crystal  space group  method  result
TiPtGa2  No. 63  DFT (r2SCAN)  resistivity × MFP, worst axis 22.0 ×10⁻¹⁶ Ω m²; spin polarization of the current 6 %
Sr3YAl8  No. 160  DFT (r2SCAN)  resistivity × MFP, worst axis 22.9 ×10⁻¹⁶ Ω m²
Zr3Rh9Sn3Si2  No. 189  DFT (r2SCAN)  resistivity × MFP, worst axis 61.4 ×10⁻¹⁶ Ω m²
Zr2Ir12Si7  No. 147  DFT (r2SCAN)  resistivity × MFP, worst axis 117 ×10⁻¹⁶ Ω m²
Y2PtCu3Ge4  No. 115  DFT (r2SCAN)  resistivity × MFP, worst axis 19.9 ×10⁻¹⁶ Ω m²
ScTi2Co9  No. 166  DFT (r2SCAN)  resistivity × MFP, worst axis 15.2 ×10⁻¹⁶ Ω m²; spin polarization of the current 53 %
YMn2P2  No. 139  DFT (r2SCAN)  resistivity × MFP, worst axis 24.8 ×10⁻¹⁶ Ω m²
Ac5Am  No. 65  DFT (r2SCAN)  resistivity × MFP, worst axis 30.7 ×10⁻¹⁶ Ω m²; spin polarization of the current 11 %
CaLa4Co2  No. 2  DFT (r2SCAN)  resistivity × MFP, worst axis 62.9 ×10⁻¹⁶ Ω m²
PuRhAsH  No. 129  DFT (r2SCAN)  resistivity × MFP, worst axis 64.2 ×10⁻¹⁶ Ω m²
La2Mg4CoIr  No. 38  DFT (r2SCAN)  resistivity × MFP, worst axis 45.2 ×10⁻¹⁶ Ω m²
Mn2Fe  No. 63  DFT (r2SCAN)  resistivity × MFP, worst axis 18.6 ×10⁻¹⁶ Ω m²; spin polarization of the current 19 %
La3Ni8Cu  No. 160  DFT (r2SCAN)  resistivity × MFP, worst axis 37.2 ×10⁻¹⁶ Ω m²
La2Rh3Al5  Ibam  DFT (r2SCAN)  resistivity × MFP, worst axis 36.3 ×10⁻¹⁶ Ω m²
Ba3Pd2Ag2Zn4  No. 164  DFT (r2SCAN)  resistivity × MFP, worst axis 43.6 ×10⁻¹⁶ Ω m²
Ag2ZnAl3  No. 194  DFT (r2SCAN)  resistivity × MFP, worst axis 15.3 ×10⁻¹⁶ Ω m²
BaLa5Sb6  No. 12  r2SCAN+rVV10  resistivity × MFP, worst axis 39.8 ×10⁻¹⁶ Ω m²
TaIr  No. 11  DFT (r2SCAN)  resistivity × MFP, worst axis 18.0 ×10⁻¹⁶ Ω m²
Zr4Co3Rh  No. 6  DFT (r2SCAN)  resistivity × MFP, worst axis 30.2 ×10⁻¹⁶ Ω m²; spin polarization of the current -9 %
Hf3Mn2Ru  Cmmm  DFT (r2SCAN)  resistivity × MFP, worst axis 25.9 ×10⁻¹⁶ Ω m²; spin polarization of the current -20 %
LaPtAu  No. 12  DFT (r2SCAN)  resistivity × MFP, worst axis 24.3 ×10⁻¹⁶ Ω m²
LaYCoCu  No. 38  DFT (r2SCAN)  resistivity × MFP, worst axis 32.2 ×10⁻¹⁶ Ω m²; spin polarization of the current 33 %
Ta3Co4B7  Cmcm  DFT (r2SCAN)  resistivity × MFP, worst axis 29.5 ×10⁻¹⁶ Ω m²; spin polarization of the current 3 %
FeRhSe4  P21/c  DFT (r2SCAN)  resistivity × MFP, worst axis 85.4 ×10⁻¹⁶ Ω m²